Calculated properties

Q: What does SCAN+rVV10 give for Cu1 Fe1 Pb1 (P4/nmm, no. 129) (using the CuFeSb cell parameters)?
A: The near-Fermi-level density of states (DOS, window half-width ≈ 0.2 eV) is 0.614 states/eV per atom, the spin polarisation in the vicinity of the Fermi level is -45.34 % and the largest local magnetic moment (spin contribution) is 2.800 Bohr magnetons.

Q: What does DFT-PBEsol give for N4 Ru1 Ti2 Zr1 (P-6m2, no. 187) (3 GPa)?
A: The near-Fermi-level density of states (DOS, window half-width ≈ 0.2 eV) is 0.650 states/eV per atom.

Q: What does DFT-PBEsol give for Hf1 Nb2 P1 (Cmcm, no. 63) ((001) biaxial strain, ε∥ = +4.5%, ε⊥ = 0)?
A: The near-Fermi-level density of states (DOS, window half-width ≈ 0.2 eV) is 0.438 states/eV per atom, the E(ε) − E(0) is 76.78 meV per atom and the average in-plane stress (tensile positive) is 14.93 GPa.

Task: estimate the DFT-r2SCAN result for FeHf2Si2 (P4/mbm).
Answer: near-Fermi-level density of states (DOS, window half-width ≈ 0.2 eV) 0.620 states/eV per atom

Task: estimate the vdW-DF result for Al1 In1 Li1 Sc1 (Pmmm, no. 47).
Answer: near-Fermi-level density of states (DOS, window half-width ≈ 0.2 eV) 0.394 states/eV per atom and average Fermi velocity 6.115 10⁵ m/s

Q: What does DFT (LDA) give for Ir2Ni4Sn2C (P4/mmm)?
A: The near-Fermi-level density of states (DOS, window half-width ≈ 0.2 eV) is 0.640 states/eV per atom.

Task: estimate the r2SCAN+D3(BJ) result for Ge1 Se1 Te1 (Immm, no. 71) (4.5 GPa).
Answer: near-Fermi-level density of states (DOS, window half-width ≈ 0.2 eV) 0.216 states/eV per atom

Task: estimate the DFT-PBEsol result for Fe4 Mn1 Ni3 (C2, no. 5) (remark: doubtful).
Answer: near-Fermi-level density of states (DOS, window half-width ≈ 0.2 eV) 1.003 states/eV per atom, spin polarisation in the vicinity of the Fermi level -29.95 % and largest local magnetic moment (spin contribution) 2.540 Bohr magnetons

Task: estimate the GAM result for Au3 Pb1 Sr1 (P4/nmm, no. 129) (using the SrAu3Ge cell parameters).
Answer: near-Fermi-level density of states (DOS, window half-width ≈ 0.2 eV) 0.425 states/eV per atom

Q: What does DFT-HSE06 give for Ni3Pt4Cu (P4/mmm) (+2% uniaxial strain along [001])?
A: The near-Fermi-level density of states (DOS, window half-width ≈ 0.2 eV) is 0.342 states/eV per atom, the spin polarisation in the vicinity of the Fermi level is -29.36 % and the largest local magnetic moment (spin contribution) is 1.325 Bohr magnetons.

Q: What does DFT-PBEsol give for Ag4 Ba2 Cu1 Ge3 (P-4m2, no. 115) (+0.5% (001) biaxial strain) (remark: doubtful)?
A: The near-Fermi-level density of states (DOS, window half-width ≈ 0.2 eV) is 0.414 states/eV per atom.

Task: estimate the DFT-PBEsol result for In3 Sc5 (Cmmm, no. 65).
Answer: near-Fermi-level density of states (DOS, window half-width ≈ 0.2 eV) 1.331 states/eV per atom, modulus of rigidity (Hill average) 26.19 GPa, E_VRH 69.85 GPa, ν (Hill average) 0.333, polycrystalline longitudinal elastic wave velocity vl 4.433 km s⁻¹ and polycrystalline shear wave velocity 2.216 km s⁻¹

Q: What does DFT-r2SCAN give for Cu1 Ni1 Pd1 Si3 Y3 (P-6, no. 174) (+1.2% (0001) biaxial strain)?
A: The near-Fermi-level density of states (DOS, window half-width ≈ 0.2 eV) is 0.288 states/eV per atom, the E(ε) − E(0) is 2.331 meV per atom and the average in-plane stress (tensile positive) is 1.804 GPa.

Q: What does revTPSS give for Ge4SiC5 (Cm)?
A: The near-Fermi-level density of states (DOS, window half-width ≈ 0.2 eV) is 0.122 states/eV per atom.

Task: estimate the DFT-r2SCAN result for Co1 Fe3 Mn2 (C2/m, no. 12) ((001) biaxial strain, ε∥ = +1.6%, ε⊥ = 0).
Answer: near-Fermi-level density of states (DOS, window half-width ≈ 0.2 eV) 0.934 states/eV per atom, spin polarisation in the vicinity of the Fermi level -29.91 % and largest local magnetic moment (spin contribution) 3.129 Bohr magnetons

Q: What does DFT-PBEsol give for CaYB2Se6 (R-3) (remark: doubtful: the average over energy may be far from the value at the Fermi level itself, and can even change the other way)?
A: The near-Fermi-level density of states (DOS, window half-width ≈ 0.2 eV) is 0.683 states/eV per atom.